DFT results

r2SCAN+D3(BJ) predicts that trigonal Al4TeSeS2 (space group P3m1, #156) has a hole eff. mass (directional harmonic avg.) of 0.313 mₑ, a G_VRH of 19.09 GPa, an E_Hill of 47.48 GPa, a c11 of 102.3 GPa and a c12 of 27.42 GPa.